Formula	Symmetry	Case	Method	Remark	Energy of formation [eV per atom]
Pd₄Au₃Sn₂	C2/m, monoclinic	-	r2SCAN+D3(BJ)	doubtful: it includes the strain energy of another functional's geometry	-0.34
ScGaAl₈N₁₀	Cm, monoclinic	-	DFT (LDA)	doubtful: it includes the strain energy of another functional's geometry	-1.57
Hf2Fe2IrRhAlIn	I212121	-	DFT (r2SCAN)	-	-0.53
Hg3Zn2Te5	Imm2	-	PET-OMat-S (machine-learned potential)	-	-0.28
Ti₂Sn₃S₆Se₄	C2/m, monoclinic	free-standing 2D crystal, layer number N = 1	vdW-DF-cx	-	-0.72
MnRuCoSi	F4̄3m, cubic	-	DFT-PBEsol	-	-0.42
TiRh₂Sn	I4/mmm, tetragonal	-	vdW-DF3-opt2	doubtful: it includes the strain energy of another functional's geometry	-0.72
W₃MoC₄	Imm2, orthorhombic	-	PET-OMat-S (machine-learned potential)	-	-0.19
Nb5Ru	P4/mmm	-	DFT (r2SCAN)	-	-0.16
RbHgBr₃	C2/m, monoclinic	-	hybrid DFT (HSE06)	-	-1.17
Cs₂InCl₅	I4mm, tetragonal	-	PET-OMat-S+D3(BJ) (machine-learned potential)	-	-1.89
ZrNb₃CN₃	P3m1, trigonal	-	r2SCAN+SOC	doubtful: it includes the strain energy of another functional's geometry	-1.27
YWN₂	Pnma, orthorhombic	-	DFT-PBEsol	-	-1.27
Y₆As₂P₃Bi	C2, monoclinic	-	DFT (r2SCAN)	-	-1.70
Ag₂N₂C₂SO	Pm, monoclinic	-	MS0	doubtful: it includes the strain energy of another functional's geometry	0.10
InSbTe₄	C2/m, monoclinic	-	hybrid DFT (HSE06)	doubtful: it includes the strain energy of another functional's geometry	-0.09
BaGa2Al4	Cmmm	-	hybrid DFT (HSE06)	doubtful: it includes the strain energy of another functional's geometry	-0.24
ZrTi₆Ge₄	R3̄m, rhombohedral	-	vdW-DF2	doubtful: it includes the strain energy of another functional's geometry	-0.39
La₅Ag₄	C2/m, monoclinic	-	rMS-RPBEl	doubtful: it includes the strain energy of another functional's geometry	-0.21
CaHgO₂	P6₃/mmc, hexagonal	-	SOGGA	doubtful: it includes the strain energy of another functional's geometry	-1.75
Y₃CuGa₂Al₃	P6̄2m, hexagonal	-	MACE-MPA-0 (machine-learned potential)	-	-0.60
Ti₃Mo₂	R3̄m, rhombohedral	-	r2SCAN+SOC	-	-0.11
CuO₂F₂	C2/m, monoclinic	-	rVV10	doubtful	-0.96
Hf3TiGa2Si4	Cm	-	PET-MAD-S 1.6 (machine-learned potential)	-	-0.57
Ba₂CdP₂	Cmc2₁, orthorhombic	-	DFT-PBEsol	-	-0.90
AlInBi₄Se₈	P2/m, monoclinic	-	DFT-PBEsol	-	-0.37
NbCo₃NiAg	R3m, rhombohedral	-	DFT-PBEsol	-	-0.05
Ca₃PdAl₃Ge₂	P6̄2m, hexagonal	-	DFT (r2SCAN)	-	-0.70
MgSnGe₂O₆	R3, rhombohedral	-	vdW-DF2	-	-1.89
Sn4Ge3C	P-43m	-	AM05	doubtful: it includes the strain energy of another functional's geometry	0.37
KAuSe	Cmcm, orthorhombic	-	optPBE-vdW	doubtful: it includes the strain energy of another functional's geometry	-0.78
La₂YLuO₆	R3, rhombohedral	-	hybrid DFT (HSE06)	-	-3.62